We ran r²SCAN+rVV10 on AgAlCl$_4$ (No. 31) and found that its net magnetic moment μ is 0.00 μB/atom.
When defect chalcopyrite ZnIn$_2$Te$_4$ (temperature: 300, bands: hse06, carriers: electrons, doping: 19) is calculated with phonons at Γ and the response to a field (r²SCAN+rVV10), the DC dielectric constant specified in the AMSET settings is 11.7 and the effective PO phonon energy ħω_PO is 20 meV.